DFT results

Hg(Al) in wurtzite aluminum nitride [P6₃mc] (charge 0, spin 1/2, about C3v symmetry, nucleus: Al with 4 N at 1.89 to 1.90 Å, 2.78 Å from the atom with the most spin) was studied in HSE06, where its ²⁷Al quadrupolar coupling constant equals 1.52 MHz, its asymmetry of the EFG tensor equals 0.00, its net spin within the atom's Voronoi cell equals -0.002 electrons and its p-orbital spin population in the atom's PAW sphere equals -0.002 electrons.
Within r2SCAN on HSE06 geometries, Cd(Al) in α-aluminum oxide [R3̄c] (charge +1, spin 1, about C3 symmetry, nucleus: Al with 6 O at 1.82 to 1.96 Å, 1.9 Å from the atom with the most spin, mean of 3 alike) is found to have a ²⁷Al quadrupolar coupling constant of -2.66 MHz and a net spin within the atom's Voronoi cell of -0.004 electrons.
Within DD-PBE0 on HSE06 geometries, the Al(Zr)–Fᵢ center in monoclinic zirconium dioxide [P2₁/c] (charge -1, spin 1/2, about C1 symmetry, nucleus: Al with 5 O at 1.83 to 2.14 Å, part of the defect, 3.62 Å from the atom with the most spin) (remark: this charge is never the stable one) is found to have a ²⁷Al quadrupolar coupling constant of 6.80 MHz and a net spin within the atom's Voronoi cell of 0.000 electrons.